formula; system; theory; remark; result
gas-phase dissociative ionization e⁻ + Rh(EtCp)(C2H4)2 → Rh(C2H4)2 + EtCp⁺ + 2 e⁻; -; B2GP-PLYP-D3(BJ)//ωB97X-D3(BJ); "not checked against measurements; a ground state's spin is unsure"; thermochemical reaction threshold ΔE(0 K) 11.67 eV
adsorbed WOCl₄ on clean TiN(100); molecular adsorption, coverage 0.86 nm⁻²; rev-vdW-DF2; the same calculation in r2SCAN+rVV10 missed its lab check; adsorption energy, negative when adsorption is favourable -4.44 eV
SiHCl2 adsorbed on Si-terminated C49-TiSi2(021) (axes a < c < b); -; rev-vdW-DF2; this method missed its lab check; formation energy w.r.t. HCl(g) + SiH₄(g) + H₂(g) -2.53 eV
a free-standing (010) film of 6 cation layers cut from polar orthorhombic (Pca21) Hf0.5Zr0.5O2; polar axis c, Hf and Zr in alternate planes, with 1 NH3 taken up on each face per 27 Å² cell; PBEsol on r²SCAN+rVV10 geometries; not checked against measurements; "E_surf (mean of both faces, relative to the crystal and free NH3 at 0 K) 0.88 J/m^2; E − E_ref (ref.: bulk monoclinic P21/c with isolated NH₃ at 0 K) 299.6 meV per cation; bulk energy of the parent phase with respect to monoclinic P21/c bulk 55.2 meV per cation; binding energy per adsorbed NH₃ relative to the pristine film (negative for favorable binding) -1.526 eV"